Simulation summary

Cu3Co2Zr3 (P-62m) by r²SCAN (remark: metallic, and in good metals electrons carry most of the heat) => B/G ratio 2.59, P-wave velocity VP 5.06 km s⁻¹, transverse sound velocity 2.56 km s⁻¹, average sound speed v_avg 2.87 km s⁻¹, Debye temperature θD 341 K, κ_min 0.90 W m⁻¹ K⁻¹
BiKP4O12 (P21/c) by r²SCAN => mean Bader charge on potassium atoms 0.91 e, mean Bader charge on bismuth atoms 2.26 e, mean Bader charge on phosphorus atoms 3.87 e, mean Bader charge on oxygen atoms -1.55 e
C4H14F4N2O2V (P-1) by r2SCAN+rVV10 shifted to the HSE06 gap => refractive index extrapolated to infinite wavelength 1.57, optical permittivity ε_opt 2.47, 589 nm refractive index 1.58, long-wavelength birefringence 0.097, birefringence at a wavelength of 589 nm 0.103, νd 74
Cu3Pd2Ti2 (C2/m) by r²SCAN => G 52.0 GPa, modulus of elasticity 141 GPa, Poisson ratio (ν) 0.36, density 8.60 g/cm^3, B 166 GPa, universal anisotropy index A^U 3.6
Ir2AgF11 (I4/mcm) by r²SCAN => ab-plane effective electron mass 5.2 m_0
RaSr3Br8 (I4/mmm) by HSE06 => theoretical band gap 5.32 eV
Bi2Ba4O (I4/mmm) by HSE06+SOC => effective mass of electrons 0.20 m_0
Al8Co4Mg (I4/mmm) by r²SCAN => net magnetization 0.12 Bohr magnetons per atom